formula & symmetry & case & functional & remark & result \\
\hline
silicon (Si) & - & B–Ni complex (B_Si–Ni_i), charge 0, spin 1/2, about Cs symmetry, nucleus: Ni with 1 B at 2.10 Å and 7 Si at 2.44 to 2.77 Å, part of the defect and with the most spin & r2SCAN on HSE06 geometries & transition-metal guests' couplings missed their lab check; another electronic state than HSE06's; much of the isotropic part may be the PAW potential's error; the orbital term is left out, and may be large & A_iso(⁶¹Ni) 14.9 MHz \\
rutile TiO2 & P42/mnm & Ni on Ti's site, charge +1, spin 1/2, about C1 symmetry, nucleus: Ni with 6 O at 1.85 to 1.89 Å, part of the defect, 1.85 Å from the atom with the most spin & PBEsol on HSE06 geometries & transition-metal guests' couplings missed their lab check; this charge is never the stable one; the ground state is unsure & A_iso(⁶¹Ni) 11.8 MHz; b(⁶¹Ni) (A∥ = a_iso + 2b) -4.44 MHz \\